Computed values

Crystal; System; Method; Remark; Adsorption energy, defined as E(adsorbate/surface) − E(surface) − E(free adsorbate) [eV]
tBuOH adsorbed on bare Ru(0001); not dissociated, surface concentration 0.99E14 cm-2; vdW-DF2; the same calculation in r2SCAN+rVV10 missed its lab check; -0.68